DFT results

1. sapphire (alumina), Zn$_\text{Al}$-Si$_\text{Al}$ associate, charge +1, spin 1/2, about C1 symmetry, nucleus: Al with 6 O at 1.85 to 1.97 Å, 1.86 Å from the atom with the most spin: PBEsol on HSE06 geometries (remark: the isotropic part lacks core polarization) isotropic hyperfine parameter a for ²⁷Al -8.41 MHz, ²⁷Al anisotropic hyperfine constant b (A∥ = a + 2b) -0.44 MHz